Simulation summary

| compound | symmetry | case | method | remark | surface energy [J/m²] |
|---|---|---|---|---|---|
| cubic RbBH4 (001) surface | #216 | 17.4 Å thick film | r2SCAN meta-GGA | doubtful: it includes the strain energy of another functional's geometry | 0.12 |